DFT results

With HSE12s, we obtain for rhombohedral VGaF6 (R-3, No. 148) ((0001) plane strained biaxially by +1.5%) a magnetic moment per atom of 0.25 μB per atom.
Calculations on tetragonal DyRu2P2 (I4/mmm, No. 139) with PBEsol+SOC yield a magnetic moment per atom of 0.92 μB per atom.
Calculations on trigonal GeRu2O6 (P-31m, No. 162) with WC yield a magnetic moment per atom of 0.16 μB per atom.
With HSE, we obtain for monoclinic Fe2Sb2O7 (C2/m, No. 12) (constrained to the Fe2As2O7 lattice) (remark: doubtful: it relaxed to a cell whose proportions differ from the given one's by over 8%) a magnetic moment per atom of 0.73 μB per atom.
Calculations on Sc3Co2Ga (P4/mmm) (-1.2% uniaxial strain along [001]) with optB86b-vdW yield a magnetic moment per atom of 0.12 μB per atom.
With mTASK, we obtain for K2FeGeTe4 (I-42m) (+0.5% uniaxial strain along [001]) a magnetic moment per atom of 0.50 μB per atom.
Calculations on hexagonal MnCuGa (P6_3/mmc, No. 194) ((11-20) plane strained biaxially by +1.6%) with r²SCAN yield a magnetic moment per atom of 1.22 μB per atom.
With HSE, we obtain for tetragonal GdGaAl3 (I4mm, No. 107) a magnetic moment per atom of 1.44 μB per atom.
With DFT-LDA, we obtain for tetragonal Ti2CoGa3 (P4/mmm, No. 123) a magnetic moment per atom of 0.06 μB per atom.
Calculations on monoclinic ordered Ni4Sn0.5Ge0.5 (C2/m, No. 12) (constrained to the Pd8SnGe lattice) with HSE03 yield a magnetic moment per atom of 0.74 μB per atom.
Calculations on CaMgVI6 (P312) (+1% biaxial strain in the (0001) plane) with TM yield a magnetic moment per atom of 0.33 μB per atom.
Calculations on stannite-type Cu2CoSnS4 with AM05 (remark: not the ground state) yield a magnetic moment per atom of 0.36 μB per atom.